First-principles data

Ca2 N2 Y1 (P-3m1), wavelength: 633, thickness: 10 by r2SCAN → CIE 1976 colour parameter b* -3, C* 6, integrated solar absorptance A_sol of an optically flat surface 72 %, luminous transmittance in daylight (10 nm film) 66 %, energy width of the hyperbolic regime 0.81 eV, ΔR between polarizations at 633 nm 10 points